Computed values

With BEEF-vdW on rev-vdW-DF2 geometries, we obtain for an ordered monolayer of the phosphonic acid C18H39O3P (R-PO(OH)2 → RPO3H* + ½ H2, R = octadecyl) on clean Ru(0001) (3.97 molecules per nm², 1 per cell) (remark: not checked against measurements) a grafting energy per molecule from the vapour onto the ungrafted surface (favourable when negative) of -2.65 eV and a work function of the surface without the monolayer of 5.23 eV.